Calculated properties

HSE06 run on tetragonal AgGaS2, substitutional W impurity at the Ga site (WGa), substituted fraction x = 1/10 finished: substitutional energy = 3.13 eV
PET-OMat-S (machine-learned potential) run on Ti3VTe8 (space group R-3m), neutral Te-on-Ti antisite defect (Te_Ti), 24-site supercell, all Δμ = 0 relative to the elemental phases (remark: doubtful: it includes the strain energy of another functional's geometry) finished: energy of formation = 3.48 eV
r²SCAN+D3(BJ) run on Sb4Se3 (space group R-3m), substitutional Te impurity at the Se site (TeSe) (site 3 of 3), 5.56% Te doping finished: N(E) within ~0.4 eV of EF = 0.112 states/eV per atom
HSE06 run on YAgS2 (space group C2/m) finished: shortest interatomic distance = 2.491 Å
r²SCAN+rVV10 run on TiPdNiSn (space group F-43m) finished: formation enthalpy = -0.51 eV per atom
optB88-vdW run on TiNbMo (space group P3m1) (remark: doubtful: it includes the strain energy of another functional's geometry) finished: formation enthalpy = -0.10 eV per atom
PBE0-1/3 run on TlCdCrCl6 (space group P312) finished: computed widest band gap in the vicinity of the Fermi level = 4.747 eV, computed energy gap between occupied and unoccupied states = 4.747 eV, maximum spin magnetic moment on a single atom = 2.909 Bohr magnetons
r²SCAN run on HfVO4 (space group Pmmm), (100) surface, 7.7 Å film finished: mean distance to the closest neighbouring atom = 1.914 Å, slab thickness between the outermost nuclei = 6.502 Å, shortest interatomic distance = 1.789 Å
r²SCAN run on CaZn2TeO6 (space group R3), substitutional Al impurity at the Zn site (AlZn) (site 1 of 2), substituted fraction x = 1/8 finished: cell parameter a = 5.301 Å, unit cell dimension c = 14.56 Å, average distance from the dopant site to its 3 nearest neighbors = 1.849 Å, volume change per atom = 0.042 %
PBEsol+D3(BJ) run on Cs2K2ZnSb2 (space group R-3m) finished: computed bandgap = 0.99 eV
optB88-vdW run on BaSr2Zn (space group P4/mmm) finished: computed bandgap = 0.00 eV
LDA run on Bi2InS4I (space group C2/m), (010) face, 5.9 Å thick layer finished: computed Eg^dir = 1.173 eV
r²SCAN run on Cs2ThH2S4 (space group P-1), P substituting for S (next to 2 Th), 1 in 16 finished: net spin magnetization integrated over the cell = 1 Bohr magnetons
GGA-PBEsol run on Hf10In3Sb3 (space group P-62m), substitutional Zn impurity at the In site (ZnIn), substituted fraction x = 1/6 finished: N(E) within ~0.4 eV of EF = 0.619 states/eV per atom
r²SCAN+D3(BJ)-ATM run on Cu2ZnSnSeTe3 (space group Cm), (010) face, 12.7 Å thick layer finished: surface energy γ = 0.67 J/m²
HSE06+D3 run on CaHI (space group P4/nmm) finished: computed Eg^dir = 4.693 eV
r²SCAN+SOC run on BaPd2SnSb (space group P21/m), (010) surface, 7.0 Å film finished: electron work function = 3.56 eV
r²SCAN run on Hf2Mo3Si (space group P63/mmc) finished: N(E) within ~0.4 eV of EF = 0.678 states/eV per atom
r²SCAN run on FeCo3Ni8 (space group P-31m) finished: cell parameter a = 4.274 Å, unit cell dimension c = 8.080 Å, ρ = 9.124 g/cc, mean distance to the closest neighbouring atom = 2.462 Å, average distance from Co to its 12 nearest neighbors = 2.469 Å
r²SCAN run on TiMo2SiC4 (space group P3m1), neutral interstitial O (O_i), 32-site supercell, all Δμ = 0 relative to the elemental phases finished: energy of formation = -1.50 eV
r²SCAN+rVV10 run on Ru2CoAl3 (space group P4/nmm), neutral Al-on-Ru antisite defect (AlRu) (site 2 of 2), 24-site supercell finished: N(E) within ~0.4 eV of EF = 0.303 states/eV per atom
GGA-PBEsol run on CrW5Pt2 (space group P-4m2) finished: ρ = 18.78 g/cc, mean distance to the closest neighbouring atom = 2.523 Å, cell parameter a = 4.960 Å, unit cell dimension c = 4.891 Å, average distance from Cr to its 14 nearest neighbors = 2.865 Å, average distance from W to its 14 nearest neighbors = 2.870 Å
LDA run on FePt2 (space group I4/mmm), (001) face, 17.0 Å thick layer finished: N(E) within ~0.2 eV of EF = 0.855 states/eV per atom, spin polarisation in the vicinity of the Fermi level = -23.06 %, maximum spin magnetic moment on a single atom = 2.978 Bohr magnetons
GGA-PBEsol run on GdNi4As2 (space group P42/mnm), (100) face, 3.6 Å thick layer finished: N(E) within ~0.2 eV of EF = 1.065 states/eV per atom, spin polarisation in the vicinity of the Fermi level = -2.65 %, maximum spin magnetic moment on a single atom = 6.942 Bohr magnetons
r²SCAN run on NaBaGaF6 (space group P312), substitutional Cd impurity at the Na site (CdNa), substituted fraction x = 1/6 finished: net spin magnetization integrated over the cell = 1 Bohr magnetons, maximum spin magnetic moment on a single atom = 0.280 Bohr magnetons
r²SCAN+rVV10 run on Ti2CoNi2Si4 (space group P3m1) finished: formation enthalpy = -0.62 eV per atom
GGA-PBEsol run on K3NaP2O6F2 (space group P-3m1), neutral Na-on-K antisite defect (NaK) (20-fold site), 28-site supercell, all Δμ = 0 relative to the elemental phases finished: energy of formation = 0.34 eV
GAM run on Sr3Ru4Sn4 (space group I-42m), neutral Sn vacancy (VSn), 33-site supercell, all Δμ = 0 relative to the elemental phases (remark: doubtful: it includes the strain energy of another functional's geometry) finished: energy of formation = 2.27 eV
GGA-PBEsol run on Au2Ag7 (space group P-31m), In substituting for Ag (next to 10 Ag and 2 Au), 1 in 21 (remark: doubtful) finished: N(E) within ~0.4 eV of EF = 0.307 states/eV per atom
r²SCAN run on Sr2Rh3PdGe4 (space group P-4m2), neutral Ge vacancy (VGe) (site 1 of 3), 30-site supercell, all Δμ = 0 relative to the elemental phases finished: energy of formation = 1.54 eV
HISS run on TiRhPtZn (space group I-4m2), (100) face, 10.0 Å thick layer finished: electron work function = 4.49 eV
GGA-PBEsol run on CsThS2F (space group P21/m) (remark: doubtful) finished: average electron effective mass = 1.04 mₑ